Computed values

SnSSe/HfSe$_{2}$ heterobilayer (SnSSe on top, ordered S-Sn-Se from the bottom) under interlayer sliding from AbC AcB to AbC BaC stacking, stacking written from the bottom layer up, anion sites capitalized, lattice mismatch fully accommodated by strain | DFT (LDA) (remark: not checked against measurements; rough, as the gap is nearly or fully closed; the LDA lacks long-range dispersion) | areal interlayer binding energy of the AbC AcB stacked bilayer: 11.97 meV Å⁻²
α-Ga$_{2}$O$_{3}$ in R-3c, Cu$_{Ga}$ center, 1×10^20 uncharged defects per cm³, each with 2 unpaired electrons | PBEsol (partly with r²SCAN force constants) + T-matrix and Boltzmann transport (remark: the same calculation in r2SCAN missed its lab check; leaves out scattering by the defect's spin or reorientation) | average phonon-defect scattering rate at 1.5 THz due to the mass difference only: 0.0023 ns⁻¹ | average phonon-defect scattering rate at 2 THz due to the mass difference only: 0.0080 ns⁻¹ | average phonon-defect scattering rate at 3 THz due to the mass difference only: 0.062 ns⁻¹ | average phonon-defect scattering rate at 4 THz due to the mass difference only: 0.47 ns⁻¹ | average phonon-defect scattering rate at 6 THz due to the mass difference only: 0.86 ns⁻¹ | average phonon-defect scattering rate at 8 THz due to the mass difference only: 1.1 ns⁻¹
non-crystalline In-Ga oxide of metal composition In:Ga = 1:5, Ga atom (bonded to 4 O; 2.38 Å from the defect) at an O vacancy (charge +2; the missing O was bonded to 3 Ga; nearest metals Ga at 1.8 Å, Ga at 2.3 Å, Ga at 2.4 Å, Ga at 2.5 Å and In at 3.5 Å) | HSE06 on r²SCAN geometries (remark: such values missed their lab check; a learned potential made the glass) | ⁷¹Ga quadrupole coupling C_Q (eQV_zz/h): -17.6 MHz
vacant O site near the interface of SiO$_{2}$ on both polar faces of GaN, 1.1 Å into the amorphous SiO2 from interface 2, the N face, (000-1), of GaN against SiO2, total charge 0, reaction: Si-Si + a free H atom → Si• + H-Si, or a bridge of H | LC-ωPBE (remark: one path at one site in one model; not checked against measurements) | E$_{TS}$ − E$_{IS}$: 1.00 eV | barrier height for the reverse reaction: 2.02 eV | ΔE = E$_{final}$ − E$_{initial}$: -1.02 eV